Simulation summary

r2SCAN+rVV10 gives C19N (P-1, #2) a mean atomic volume of 8.6 Å³/atom.
r2SCAN+rVV10 gives Ag2Cu4O7Se (P-1, #2) an E_form of -0.68 eV/atom.
r2SCAN+rVV10 gives MoIrO5 (P-1, #2) (remark: the magnetic order is undecided) a net spin moment of 0.01 μB/atom.
r2SCAN gives Ni9N (R3, #146) a theoretical density of 8.85 g/cm3, an energy above the lowest-energy combination of other phases of 47 meV atom⁻¹, a cohesive energy per atom of 4.62 eV/atom and a DOS at the Fermi level of 1.00 per eV per atom.
r2SCAN gives Pd4Ni2Sc (Pmma, #51) an E_form of -0.47 eV/atom.
r2SCAN+rVV10 predicts that TlMoAsS (R3m, #160) has a mean atomic volume of 20.4 Å³/atom.
r2SCAN gives CaBa3GeN4 (P2_1/c, #14) a mean atomic volume of 19.3 Å³/atom.
r2SCAN+rVV10 gives Mn3TeCl10 (Pnn2, #34) (remark: the magnetic order is undecided) a largest atomic magnetic moment of 4.39 μ_B, a volume magnetization μ0M of 0.18 T and a min(E_non-FM) − EFM of -43 meV per magnetic atom.
r2SCAN+rVV10 predicts that MoAl2GaTe6 (Pnma, #62) has an E_form of -0.39 eV/atom.
r2SCAN gives MnTi7C8 (Fm-3m, #225) a modulus of rigidity (G) of 195 GPa and a Young's modulus E of 469 GPa.
r2SCAN+U predicts that Cu6BiCs4SbF22 (P1, #1) has a modulus of rigidity (G) of 15 GPa and a Young's modulus E of 39 GPa.
r2SCAN gives MnTiSb (P4/nmm, #129) a theoretical density of 6.74 g/cm3, an energy above the lowest-energy combination of other phases of -26 meV atom⁻¹, a cohesive energy per atom of 3.89 eV/atom and a DOS at the Fermi level of 0.43 per eV per atom.
r2SCAN predicts that PdMnGe2 (P31m, #157) (remark: the magnetic order is undecided) has a net spin moment of 0.93 μB/atom.
PET-MAD, harmonic, on a structure that the potential relaxed and DFT didn't gives GaGeBi2 (Pm, #6) a minimum optical mode frequency at Γ from a machine-learning force field (MLFF, imaginary modes negative) of -5 cm-1, an ω_max(Γ) (MLIP, no LO-TO splitting) of 293 cm-1, a phonon ω_min over cell-doubling q (ML potential, < 0 if imaginary) of -5 cm-1 and a maximum phonon frequency (machine-learning potential) of 293 cm-1.
r2SCAN predicts that MgBaNa2I6 (Pc, #7) has an E_form of -1.56 eV/atom.
r2SCAN predicts that BeMnSiO5H (P2_1/c, #14) has a net spin moment of 0.00 μB/atom.
r2SCAN predicts that Cr3V3Ge2 (R3m, #160) has a net spin moment of 0.84 μB/atom.
PBEsol gives a (011) slab of ZnBe3Mn12Nb8 (P2/m, #10) (no spin) a surface energy γ of 3.09 J/m².
r2SCAN+D4 predicts that the (101) surface of LiCdBi (Pnma) (remark: perhaps lowered by a distortion) has a surface energy γ of 0.39 J/m².
r2SCAN predicts that BaAs2O6 (Fd-3m, #227) has a r2SCAN-calculated ε_inf of 3.94.
PBEsol gives a (131) slab of Pd2Co3V (C2/m, #12) a vacuum work function of 4.92 eV.
r2SCAN+rVV10 predicts that SnInSiSb (P3, #143) has a theoretical density of 5.19 g/cm3, an energy above the lowest-energy combination of other phases of 80 meV atom⁻¹, a cohesive energy per atom of 3.45 eV/atom and a DOS at the Fermi level of 0.05 per eV per atom.
r2SCAN+rVV10 predicts that Cu5TeS4 (P-3m1, #164) has a theoretical density of 5.33 g/cm3, an energy above the lowest-energy combination of other phases of 15 meV atom⁻¹, a cohesive energy per atom of 3.78 eV/atom and a DOS at the Fermi level of 0.52 per eV per atom.
r2SCAN+U gives RuScFeO5 (P2_1/c, #14) a largest atomic magnetic moment of 3.88 μ_B, a volume magnetization μ0M of 0.00 T and a min(E_non-FM) − EFM of -101 meV per magnetic atom.
r2SCAN predicts that a (1-10) slab of W2Tl2O7 (P-1, #2) (remark: perhaps lowered by a distortion) has a surface energy γ of 0.22 J/m².
HSE06 gives IrSr2O5 (Pnma, #62) a calculated energy gap of 1.96 eV.
r2SCAN gives Pd2Fe2Ca3As4 (C2/m, #12) a calculated energy gap of 0.00 eV.
PBEsol gives OsReTa2 (Fm-3m, #225) (compare: elements) a volume V from the PBE functional revised for solids (PBEsol) of 15.81 Å³/atom and a PBEsol formation energy of -0.328 eV/atom.
r2SCAN+rVV10 gives a (11-20) slab of SnIn2Se (R3m, #160) a vacuum work function of 4.25 eV.
r2SCAN+rVV10 gives AlO4N (P2_1/c, #14) an E_form of -1.45 eV/atom.
r2SCAN+rVV10 predicts that ZnGeSb2 (P2_1/m, #11) has a net spin moment of 0.00 μB/atom.
r2SCAN+rVV10 predicts that MoSbO5 (R-3m, #166) has a calculated energy gap of 0.00 eV.